DFT results

CdZn2S3 (Cm, no. 8), point defect v(S)⁰ (site 6 of 6), calculated in a cell of 36 atoms by DD-RSH-CAM => calculated widest gap near the Fermi level 3.719 eV, calculated gap between filled and empty levels 3.719 eV
BaAg2SiSTe3 (P1, no. 1), point defect S(Si)⁰, calculated in a cell of 32 atoms by DSH => calculated widest gap near the Fermi level 0.972 eV, calculated gap between filled and empty levels 0.972 eV
YAgAl (P31m, no. 157), point defect Ni(Ag) (next to 6 Al and 3 Y), sublattice concentration 1/9 by optPBE-vdW => density of states within about 0.4 eV of the Fermi level 0.627 states/eV per atom
rock salt TaC, point defect Ca(Ta), sublattice concentration 1/27 by SG4 => density of states within about 0.4 eV of the Fermi level 0.292 states/eV per atom
Sr2MgCu3As4 (P-4m2, no. 115), point defect Ge(As) (site 2 of 3), sublattice concentration 1/16 by DFT-r2SCAN => density of states within about 0.4 eV of the Fermi level 0.172 states/eV per atom
ZrAuAl2, slab cut parallel to the (001) plane, ≈13-Å-thick layer, indices in the ordered crystal's lattice basis by DFT-HSE06 => density of states within about 0.2 eV of the Fermi level 0.554 states/eV per atom
InAl2BP4 (Amm2, no. 38) by DFT-PBEsol => volume 19.2 Å³ per atom
scheelite-type BaWO4 (I41/a, no. 88), point defect Ge(W), sublattice concentration 1/4 by DFT-HSE06 => calculated widest gap near the Fermi level 3.844 eV, calculated gap between filled and empty levels 1.835 eV, net spin moment of the cell 2 μB, largest spin moment on one atom 0.633 μB